bare (010) face of beta-phase Ga2O3, reaction GaCl3* + en(g) → GaCl3(en)* (en = ethylenediamine) at a top Ga atom (originally bonded to 3 O), 1.37 nm² slab cell | HSE06-D3(BJ)//r2SCAN+rVV10 (remark: not checked against measurements; a state may be metastable; the surface is metastable, as it has a lower form) | reaction energy of the ligand's uptake -1.98 eV
β-ZrF4(100) with one added ZrF4 unit, reaction Zr* + F* + SiH4(g) → ZrH* + SiH3F(g) at the added Zr atom (originally bonded to 6 F), 1.54 nm² cell | ωB97M-V//r2SCAN+rVV10 (remark: not checked against measurements) | reaction energy of the ligand's uptake 1.16 eV
α-AlF3(01-12) at the pentacoordinated surface site, reaction Al(acnac)* + F* + Hacnac(g) → Al(acnac)2* + HF(g) (acnac = 4-iminopent-2-en-2-olate) at a top Al atom (originally bonded to 5 F), 1.92 nm² slab cell | rev-vdW-DF2//r2SCAN+rVV10 (remark: not checked against measurements; a state may be metastable) | reaction energy of the ligand's uptake 0.51 eV
ScF3 (100) facet at its site of sixfold coordination, reaction Sc(NMe2)* + F* + Ga(NMe2)3(g) → Sc(NMe2)2* + GaF(NMe2)2(g) at a top Sc atom (originally bonded to 6 F), 1.62 nm² slab cell | r2SCAN+rVV10 (remark: not checked against measurements; a state may be metastable) | reaction energy of the ligand's uptake 0.61 eV
fluorinated m-ZrO2(-111), F areal density 18.0 × 10¹⁴ cm⁻², reaction ZrH3* + F* + H2(g) → ZrH4* + HF(g) at a top Zr atom (originally bonded to 6 F; already out on the surface, 6.4 Å from its lattice site), rebuilt surface structure, A_cell = 1.33 nm² | r2SCAN+rVV10 (remark: not checked against measurements; includes a rearrangement of the surface; the surface has many rebuilt forms, and lower ones may exist; the surface is metastable, as it has a lower form) | reaction energy of the ligand's uptake 2.13 eV
HfF4(100), reaction Hf(OiPr)3* + F* + iPrOH(g) → Hf(OiPr)4* + HF(g) at a top Hf atom (originally bonded to 6 F), 1.52 nm² cell | rev-vdW-DF2//r2SCAN+rVV10 (remark: not checked against measurements; a state may be metastable) | reaction energy of the ligand's uptake 0.10 eV